Calculated properties

| Crystal | Space group | System | Method | Average in-plane normal stress (+ tensile, − compressive) [GPa] |
|---|---|---|---|---|
| LaSmRh4Si4 | Cmmm | -0.5% biaxial strain in the (010) plane | CHGNet 0.3.0 (machine-learned potential) | -0.478 |